Computed values

DFT (r2SCAN) run on CdSn3S3Se (R3m) finished: heat of formation = -0.46 eV atom⁻¹
rev-vdW-DF2 run on ZnGeSb (P-3m1) (remark: doubtful: it includes the strain energy of another functional's geometry) finished: heat of formation = 0.09 eV atom⁻¹